compound	system	theory	remark	result
α-cristobalite SiO$_2$(101) with 4.9 Q3 silanols (single Si-OH) per nm²	reaction O-H* + HfCp2Me2 → O-Hf(C5H5)2Me* + CH4 (first ligand exchange), A = 1.63 nm² per surface cell	RPBE//r2SCAN+rVV10	r2SCAN+rVV10 missed its lab check on barriers	E$_a$ from the adsorbed state 0.67 eV; E$_{TS}$ relative to separated reactants 0.95 eV; reverse reaction barrier relative to the adsorbed product state 2.56 eV; overall energy barrier including desorption (largest rise from any state to a later one) 0.95 eV
H-terminated Si(001)-(2×1) under −1.5% biaxial strain	reaction Si2H6(g) + H* → SiH3* + SiH4(g) (exchange with a surface group; the molecule's Si atom gives one of its own H atoms to the leaving group, and takes the surface's) at a surface Si atom, A = 2.29 nm² per surface cell	ωB97M-V//r2SCAN+rVV10	not checked against measurements	E$_a$ from the adsorbed state 1.90 eV; E$_{TS}$ relative to separated reactants 1.43 eV; reverse reaction barrier relative to the adsorbed product state 1.96 eV; overall energy barrier including desorption (largest rise from any state to a later one) 1.90 eV
β-Si3N4(10-10) with 4.5 NH2 and 4.5 NH per nm²	reaction N-H* + HfCl4 → N-HfCl3* + HCl (first ligand exchange), 1.32 nm² cell	rev-vdW-DF2//r2SCAN+rVV10	r2SCAN+rVV10 missed its lab check on barriers	E$_a$ from the adsorbed state 0.44 eV; E$_{TS}$ relative to separated reactants -1.42 eV; reverse reaction barrier relative to the adsorbed product state 0.39 eV; overall energy barrier including desorption (largest rise from any state to a later one) 1.44 eV
clean (110) surface of tungsten	reaction SiMe2(NMe2)2 → SiMe2(NMe2)* + NMe2* (SiMe2(NMe2)2 = bis(dimethylamino)dimethylsilane), A = 1.13 nm² per cell	r2SCAN+rVV10	this method missed its lab check on barriers; crowded by its periodic images	activation barrier relative to the adsorbed state 0.18 eV; E$_{TS}$ relative to the separated reactants -1.76 eV
otherwise hydrogen-covered silicon (001)-(2×1) surface with SB steps in the nonrebonded configuration	reaction Cl* + H* → HCl(g) (recombinative desorption) at two neighbouring atoms of a step's edge (Ge-Cl and Ge-H), A = 4.73 nm² per surface cell	HSE06-D3(BJ)//r2SCAN+rVV10	r2SCAN+rVV10 missed its lab check on barriers; a spin crossing wasn't calculated; a state with two lone dangling bonds may have a lower, spin-polarized form; the saddle may be that of another motion	activation energy 2.22 eV; reverse reaction barrier relative to the adsorbed product state 0.08 eV
OH-covered m-ZrO$_2$(001) with 7.5 nm⁻² bridge-bonded OH	etch step *Zr + *OH + HF(g) → *Zr-F + H2O(g) (HF turning OH into H2O), surface area of 1.07 nm² per cell	RPBE//r2SCAN+rVV10	not checked against measurements	E$_a$ from the adsorbed state 0.16 eV; transition state energy with respect to the separated reactants 0.01 eV; activation energy of the reverse reaction, measured from the adsorbed products 0.40 eV
a-Al$_2$O$_3$ with an OH site density of 7.2 sites/nm²	reaction O-H* + AlMe2(OiPr) → O-AlMe2* + iPrOH (AlMe2(OiPr) = isopropoxodimethylaluminium), A = 1.11 nm² per cell	ωB97M-V//r2SCAN+rVV10	r2SCAN+rVV10 missed its lab check on barriers; an unconfirmed saddle; includes a surface proton's move; one patch of a glass that a learned potential made; the slab has a lower form	activation barrier relative to the adsorbed state 0.41 eV
a-HfO$_2$ with an OH site density of 6.7 sites/nm²	reaction O-H* + Ru(PhEt)(Et-chd) → O-Ru(PhEt)(Et-chd·H)* (Ru(PhEt)(Et-chd) = (1-ethyl-1,4-cyclohexadiene)(ethylbenzene)ruthenium), A = 1.19 nm² per cell	r2SCAN+rVV10	this method missed its lab check on barriers; a lower path may exist; a structure isn't fully relaxed; crowded by its periodic images; one patch of a glass that a learned potential made	activation barrier relative to the adsorbed state 1.37 eV; E$_{TS}$ relative to the separated reactants -0.03 eV
(110) surface of NiAl with 1.1 terrace Cl per nm²	etch step *Al + *Cl → AlCl(g) (the Al is an adatom, and takes Cl from the terrace), surface area of 0.92 nm² per cell	RPBE//r2SCAN+rVV10	not checked against measurements; a higher saddle may lie on the way	activation energy -0.02 eV; activation energy of the reverse reaction, measured from the adsorbed products 1.50 eV; overall barrier including desorption (largest rise from any state to a later one) 1.97 eV
TiN(111), with a full layer of O in the places of the next N, and H on one O in three, carrying the product of Mo(CO)6 → Mo(CO)5* + CO	reaction Mo(CO)5* + H2 → MoH(CO)5* + H* (with that H on an atom that held the fragment), A = 0.93 nm² per cell	optB88-vdW//r2SCAN+rVV10	not checked against measurements; the precursor's own reaction is doubtful; the saddle may be that of another motion	activation barrier relative to the adsorbed state 0.85 eV; E$_{TS}$ relative to the separated reactants 0.71 eV